* Ru2Si in Pnma, no. 62, V_Si: RPBE (remark: the same calculation in r2SCAN missed its lab check on diffusion in compounds; its lowest form is Ru vacancy plus Ru on Si's site) effective defect formation energy in the stoichiometric compound at 300 °C 2.11 eV
* Y-site vacancy at the Si-terminated surface of the CrB-type YSi(110) slab, unreconstructed surface, lowest-energy termination: DFT (PBEsol) (remark: not checked against measurements; its lowest form is 2 × Si vacancy plus Y vacancy plus 2 × Si adatom; a lower form of the defect may exist; uses lower magnetic states in which it wasn't relaxed; this ideal face wouldn't be stable in equilibrium) effective formation energy E_f,eff at T = 300 °C, referenced to the stoichiometric bulk 1.55 eV
* CaSi2 in R-3m, no. 166, V_Ca-V_Si divacancy: RPBE (remark: the same calculation in r2SCAN missed its lab check on diffusion in compounds) effective defect formation energy in the stoichiometric compound at 300 °C 1.80 eV
* atomic Si(ads) on the Si/Ti-terminated (001) plane of FeB-type TiSi, unreconstructed surface, lowest-energy termination: RPBE (remark: not checked against measurements; this ideal face wouldn't be stable in equilibrium) effective formation energy E_f,eff at T = 300 °C, referenced to the stoichiometric bulk 0.00 eV